Calculated properties

Formula & Space group & Case & Method & Remark & Result \\
\hline
monoclinic Co$_{3}$Cu$_{4}$Ni & Pm, monoclinic & - & r2SCAN meta-GGA & - & mean density of states in a window of roughly ±0.4 eV centred on E$_{F}$ 0.686 states/eV per atom; degree of spin polarisation around E$_{F}$ -58.82 %; largest on-site spin moment 1.913 μ_B \\
trigonal HfMn$_{8}$Al$_{3}$ & P3m1, trigonal & neutral aluminum vacancy (next to 4 Al and 12 Mn), periodic cell with 36 atoms & r²SCAN+rVV10 & doubtful: the run may have ended in a false, metastable or unconverged electronic or spin state & mean density of states in a window of roughly ±0.4 eV centred on E$_{F}$ 0.927 states/eV per atom; degree of spin polarisation around E$_{F}$ -7.63 %; net μ$_{spin}$ per cell 46.81 μ_B; largest on-site spin moment 2.816 μ_B \\
cubic Mg$_{2}$Sc$_{6}$N & Fm$\bar{3}$m, cubic & neutral magnesium-on-scandium antisite, periodic cell with 36 atoms & r²SCAN+D3(BJ)-ATM & - & mean density of states in a window of roughly ±0.4 eV centred on E$_{F}$ 0.918 states/eV per atom \\
monoclinic Ba$_{2}$GeTe$_{5}$ & Cm, monoclinic & neutral barium vacancy, periodic cell with 32 atoms & MS1 & - & mean density of states in a window of roughly ±0.4 eV centred on E$_{F}$ 0.340 states/eV per atom \\
trigonal HfZr$_{4}$NbN$_{6}$ & P3m1, trigonal & neutral zirconium vacancy (site 3 of 4), periodic cell with 36 atoms & r2SCAN meta-GGA & - & mean density of states in a window of roughly ±0.4 eV centred on E$_{F}$ 0.278 states/eV per atom \\
trigonal Sc$_{3}$Si$_{5}$ & P31m, trigonal & neutral silicon vacancy (3-fold site), periodic cell with 24 atoms & DFT (PBEsol) & - & mean density of states in a window of roughly ±0.4 eV centred on E$_{F}$ 0.411 states/eV per atom \\
Nb7Mo5 & Cmmm & neutral N interstitial, 24-atom cell & HISS & - & mean density of states in a window of roughly ±0.4 eV centred on E$_{F}$ 0.539 states/eV per atom \\
Sr8Pd5Au & I-4 & Ag substituting for Pd (site 1 of 2), 5% Ag & vdW-DF-cx & - & mean density of states in a window of roughly ±0.4 eV centred on E$_{F}$ 0.451 states/eV per atom \\
tetragonal V$_{2}$CoPd & P4/mmm, tetragonal & - & SG4 & - & mean density of states in a window of roughly ±0.4 eV centred on E$_{F}$ 1.101 states/eV per atom \\
triclinic In$_{2}$Sb$_{2}$Se$_{3}$Te$_{3}$ & P1, triclinic & bismuth-on-tellurium substitution (site 3 of 3), 1 in every 9 substituted & OFR2 & - & mean density of states in a window of roughly ±0.4 eV centred on E$_{F}$ 0.289 states/eV per atom \\
hexagonal BaLaTe$_{2}$ & P6$_{3}$/mmc, hexagonal & - & r2SCAN meta-GGA & - & mean density of states in a window of roughly ±0.4 eV centred on E$_{F}$ 0.522 states/eV per atom \\
cubic PtAg$_{3}$ & Pm$\bar{3}$m, cubic & bismuth-on-silver substitution, 1 in every 24 substituted & WC & - & mean density of states in a window of roughly ±0.4 eV centred on E$_{F}$ 0.282 states/eV per atom \\
Hf2CoN2 & Fmmm & - & MS1 & doubtful: the run may have ended in a false, metastable or unconverged electronic or spin state & mean density of states in a window of roughly ±0.4 eV centred on E$_{F}$ 0.356 states/eV per atom; largest on-site spin moment 0.000 μ_B \\
hexagonal Hf$_{6}$CoIn$_{2}$ & P$\bar{6}$2m, hexagonal & - & r2SCAN meta-GGA & - & mean density of states in a window of roughly ±0.4 eV centred on E$_{F}$ 0.923 states/eV per atom \\
Pd2F5 & P-1 & S substituting for F (site 2 of 3), 1 in 20 & HSE06 hybrid DFT & - & mean density of states in a window of roughly ±0.4 eV centred on E$_{F}$ 0.281 states/eV per atom \\
trigonal TiTa$_{5}$Al$_{2}$C$_{4}$ & P3m1, trigonal & - & HSE06 hybrid DFT & - & mean density of states in a window of roughly ±0.4 eV centred on E$_{F}$ 0.213 states/eV per atom \\
orthorhombic MgRuAs & Pnma, orthorhombic & aluminum-on-arsenic substitution, 1 in every 8 substituted & DFT (PBEsol) & - & mean density of states in a window of roughly ±0.4 eV centred on E$_{F}$ 0.438 states/eV per atom \\
monoclinic TaWS$_{3}$Se & Pm, monoclinic & neutral sulfur vacancy (site 2 of 6), periodic cell with 24 atoms & r²SCAN+D3(BJ) & - & mean density of states in a window of roughly ±0.4 eV centred on E$_{F}$ 0.326 states/eV per atom \\
trigonal In$_{3}$Al$_{5}$N$_{6}$P$_{2}$ & P3m1, trigonal & - & DFT (PBEsol) & - & mean density of states in a window of roughly ±0.4 eV centred on E$_{F}$ 0.071 states/eV per atom \\
tetragonal Mo$_{4}$Cr & I4/m, tetragonal & neutral molybdenum vacancy, periodic cell with 25 atoms & r2SCAN meta-GGA & - & mean density of states in a window of roughly ±0.4 eV centred on E$_{F}$ 0.665 states/eV per atom \\
Sr2PtAuN & P4/mmm & neutral Sr vacancy, 30-atom cell & HSE06 hybrid DFT & - & mean density of states in a window of roughly ±0.4 eV centred on E$_{F}$ 0.333 states/eV per atom \\
hexagonal Zr$_{2}$RuGa$_{3}$ & P6$_{3}$/mmc, hexagonal & - & r2SCAN meta-GGA & - & mean density of states in a window of roughly ±0.4 eV centred on E$_{F}$ 0.657 states/eV per atom \\
orthorhombic Ti$_{6}$NbBi & Amm2, orthorhombic & - & DFT (PBEsol) & - & mean density of states in a window of roughly ±0.4 eV centred on E$_{F}$ 1.223 states/eV per atom \\
ε-TiO & - & - & HSE03 & doubtful: the average over energy may be far from the value at the Fermi level itself, and can even change the other way & mean density of states in a window of roughly ±0.4 eV centred on E$_{F}$ 0.098 states/eV per atom \\